Computed values

wurtzite GaN (P63mc), Mn on Ga's site next to Zn on Ga's site, charge +1, spin 1, about Cs symmetry, nucleus: Ga with 4 N at 1.93 to 2.03 Å, 3.2 Å from the atom with the most spin by r²SCAN on HSE06 geometries -> quadrupole coupling eQVzz/h of ⁶⁹Ga 25.1 MHz, net spin on the atom (in its Voronoi cell) 0.007 electrons